Simulation summary

- TlBiF6 (No. 148): DFT (PBEsol) formation energy -1.91 eV per atom
- LiRhS2 (No. 166): DFT (PBEsol) formation energy -0.83 eV per atom
- ordered Sn0.5Ge0.5Sc2Se4 (No. 160): MACE-MPA-0 (machine-learned potential) formation energy -1.22 eV per atom
- ordered K2Au2Sn0.5Ge0.5 (No. 5): HSE06 hybrid DFT (remark: doubtful: it includes the strain energy of another functional's geometry) formation energy -0.24 eV per atom
- ErSnO (No. 129): MACE-MPA-0 (machine-learned potential) formation energy -2.32 eV per atom
- In2GeCl6 (No. 164): SCAN+rVV10 formation energy -1.01 eV per atom
- ordered In0.5Ga0.5Cl3 (No. 5): r2SCAN meta-GGA (remark: doubtful: it includes the strain energy of another functional's geometry) formation energy -1.32 eV per atom
- ordered Ga0.5Al0.5P0.5Sb0.5 (No. 115): WC formation energy -0.25 eV per atom
- TiMnFe2Ir2Al2 (No. 115): DFT (PBEsol) formation energy -0.56 eV per atom
- ordered Cr3Sn0.5Si0.5 (No. 143): DFT (PBEsol) formation energy -0.08 eV per atom
- Ru4IrNiAl6 (No. 99): HSE06 hybrid DFT (remark: doubtful: it includes the strain energy of another functional's geometry) formation energy -0.92 eV per atom
- C10H6Br2AuI4N2 (No. 2): optB88-vdW (remark: doubtful: it includes the strain energy of another functional's geometry) formation energy 0.01 eV per atom
- ordered Cs0.5Na0.5O (No. 15): LAK (remark: doubtful: it includes the strain energy of another functional's geometry) formation energy -1.18 eV per atom
- Ta3Ir4Al (P4/mmm): SOGGA formation energy -0.70 eV per atom
- ZrPtSb (No. 62): r2SCAN meta-GGA (remark: doubtful: it relaxed to a cell whose proportions differ from the given one's by over 8%) formation energy -0.84 eV per atom
- CaAg2GeSSe3 (No. 1): r2SCAN meta-GGA (remark: doubtful: it includes the strain energy of another functional's geometry) formation energy -0.74 eV per atom
- ordered Rb1.5KLi0.5P (No. 166): AM05 (remark: doubtful: it includes the strain energy of another functional's geometry) formation energy -0.21 eV per atom
- Ca2Fe2N3 (C2/m): r2SCAN meta-GGA (remark: doubtful) formation energy -0.50 eV per atom
- Cd5HgS3Se3 (No. 156): PBEsol+D3(BJ) (remark: doubtful: it includes the strain energy of another functional's geometry) formation energy -0.49 eV per atom
- ZrTl2Ga (I4/mmm): DFT (PBEsol) formation energy -0.11 eV per atom
- BeCuGaSe3 (No. 9): optB86b-vdW (remark: doubtful: it includes the strain energy of another functional's geometry) formation energy -0.55 eV per atom
- La2FeRhGe4 (No. 38): r2SCAN meta-GGA formation energy -0.69 eV per atom
- YCoOsGe2 (I-4m2): HSE06 hybrid DFT (remark: doubtful: it includes the strain energy of another functional's geometry) formation energy -0.49 eV per atom
- Y2MnNi4Sb3 (No. 115): r2SCAN meta-GGA formation energy -0.65 eV per atom
- Sc3Ir2Mg3 (No. 189): r2SCAN meta-GGA formation energy -0.55 eV per atom
- ordered Sc0.3In0.1Ga0.2Al0.4N (No. 5): PET-MAD-S 1.6 (machine-learned potential) formation energy -1.31 eV per atom
- VCrP8 (No. 5): DFT-LDA (remark: doubtful: it includes the strain energy of another functional's geometry) formation energy -0.41 eV per atom
- AgCdSbS4 (I-4): r2SCAN meta-GGA formation energy -0.32 eV per atom
- In2AsBi (No. 122): DFT (PBEsol) formation energy -0.07 eV per atom
- CrMg6 (No. 225): MS-PBEl (remark: not the ground state) formation energy 0.24 eV per atom
- NbNi4 (No. 166): DFT-LDA (remark: doubtful: it includes the strain energy of another functional's geometry) formation energy 0.16 eV per atom
- In2AlP2Sb (No. 164): RPA@r2SCAN formation energy -0.14 eV per atom